DFT results

formula; symmetry; system; method; remark; result
α-quartz SiO2; #154; missing oxygen atom, charge -1, spin 1/2, about C1 symmetry, nucleus: O with 2 Si at 1.61 Å, 3.88 Å from the atom with the most spin; PBEsol on HSE06 geometries; a lower, rearranged state exists; "isotropic hyperfine interaction with the oxygen-17 nucleus -6.91 MHz; ¹⁷O anisotropic HFCC A_aniso (A∥ = A_iso + 2A_aniso) -0.38 MHz; nuclear quadrupole coupling constant of ¹⁷O -5.28 MHz; ∫(ρ↑ − ρ↓) dV over the atom's Voronoi cell 0.014 electrons"
hydroxylated monoclinic HfO2(-111), with 2.3 terminal OH and 2.3 bridging OH per nm²; -; "band of the skeletal bend at Hf bonded to F and six O (mixed with the Hf-O stretch of OH bonded to two Hf; skeletal bend at OH bonded to two Hf; the 4th highest in wavenumber of 4 such; one mode per cell) at the reacting site after the step O-H* + WF6 → O-WF5* + HF, 1.3 nm² cell"; PBEsol; "not checked against measurements; the product may have lower forms; less sure, as it couples to atoms that were held"; IR intensity per cell from the dynamic dipole normal to the surface 0.3 km/mol
Co–Os pair (neutral atoms, isolated); -; classical trajectories on the repulsive branch of the lowest potential curve found, Os impinging on stationary Co, laboratory impact energy; scalar-relativistic r2SCAN; not checked against measurements; "nuclear stopping cross section at 423 eV 606 eV Å²; nuclear stopping cross section at 1268 eV 1210 eV Å²; nuclear stopping cross section at 4228 eV 2390 eV Å²; nuclear stopping cross section at 12684 eV 4040 eV Å²"
reaction MoF5* + BH2* → MoF4* + BH2F* on Mo(110) precovered with 23.2 B per nm²; -; A = 1.12 nm²; RPBE//rev-vdW-DF2; "a ligand has nearly left the adsorbed molecule; an adsorbed state may be short-lived; the barrier may be too low, as DFT didn't follow the whole path; only an estimate, as no saddle converged; further bonds break past the saddle"; reaction barrier referenced to the separately adsorbed reactants 0.92 eV
solid C5H10Si (SMILES C#C[Si](C)(C)C); -; molecular crystal, space group P21, 6 formula units per primitive cell; r2SCAN-D4//rev-vdW-DF2; "the same calculation in rev-vdW-DF2 missed its lab check on differences between like compounds; melting and decomposition are ignored"; "log₁₀[p_vap(-100 °C)/Pa] 0.3; log₁₀[p_vap(-50 °C)/Pa] 3.4; log₁₀[p_vap(0 °C)/Pa] 5.3; log₁₀[p_vap(25 °C)/Pa] 6.0; sublimation temperature T_sub at a vapour pressure of 1 mmHg 199 K"
TaSi2; #180; -; r2SCAN; not checked against measurements; area-normalized bulk ballistic conductance G_bal/A along [2-1-10] at room temperature 0.373 ×10¹⁵ S/m²
Ti2N; #136; substitutional molybdenum on the titanium site, element-rich limits at μ_i = μ_i(pure element) or where a vacancy formation energy reaches zero, other compounds neglected; r2SCAN; not checked against measurements; "heat of solution of bulk molybdenum at the Ti-rich limit 1.37 eV; heat of solution of bulk molybdenum at the N-rich limit -0.83 eV"
amorphous indium zinc oxide with an atomic In:Zn ratio of 1:3; -; "O atom (bonded to 1 In and 3 Zn; 3.27 Å from the defect) at an O vacancy (charge 0; the missing O was bonded to 2 In and 2 Zn; nearest metals Zn at 1.6 Å, In at 2.0 Å, Zn at 2.2 Å, In at 2.6 Å and Zn at 2.7 Å)"; r2SCAN; "not checked against measurements; a learned potential made the glass; it may ionize in a larger cell; with the core hole its sign may differ"; "initial-state O 1s core-level binding energy shift relative to the O average in the defect-free film -0.16 eV; initial-state O 1s core-level shift (CLS) from the same atom's binding energy in the pristine structure -0.08 eV"